DFT results

Crystal & Space group & Functional & Result \\
\hline
KAgSeCl6 & P312 & r2SCAN+rVV10 & basal-plane hole effective mass 7.1 m0; hole effective mass along c 9.2 m0 \\
Cs2CrCl4F2 & C2/m & r2SCAN+U+rVV10 & hole effective mass along the b axis 2.1 m0; hole mass 28° off the ab-plane normal 4.6 m0; hole mass along an axis tilted 4° from [10−1] 6.8 m0 \\
hexagonal CsK4CuAs2 & P63/mmc, #194 & r2SCAN+rVV10 & basal-plane hole effective mass 6.8 m0; hole effective mass along c 11 m0 \\
rhombohedral Mn2GaCr3Se8 & R-3m, #166 & r²SCAN & basal-plane hole effective mass 0.93 m0; hole effective mass along c 10 m0 \\
Ca3YRhO6 & R-3c & r²SCAN & basal-plane hole effective mass 3.8 m0; hole effective mass along c 4.7 m0 \\
Cs2RuCl2F4 & Fmmm & r²SCAN & hole effective mass along a 5.5 m0; hole effective mass along c 5.7 m0 \\
Li2NpSnBr8 & P-1 & r2SCAN+rVV10 & hole effective mass mh* at 5° from [001] 0.51 m0; hole mass along an axis tilted 12° from [1−10] 2.3 m0; hole mass along an axis tilted 8° from [110] 10 m0 \\
trigonal Sr6N3Cl2F & P-3m1, #164 & r²SCAN & basal-plane hole effective mass 8.5 m0 \\
Cs2UOI5 & I4mm & r2SCAN+U & basal-plane hole effective mass 1.5 m0; hole effective mass along c 1.1 m0 \\
Co3(AsO4)2 & I-4 & r2SCAN+U & basal-plane hole effective mass 13 m0 \\
orthorhombic Tl4AtBr3 & Cmmm, #65 & r2SCAN+rVV10 & hole effective mass along c 0.28 m0; hole effective mass along a 0.34 m0; hole effective mass along the b axis 0.70 m0 \\
orthorhombic Ba2MgTe3 & Pnma, #62 & r2SCAN+rVV10 & hole effective mass along c 0.66 m0; hole effective mass along a 0.90 m0; hole effective mass along the b axis 2.2 m0 \\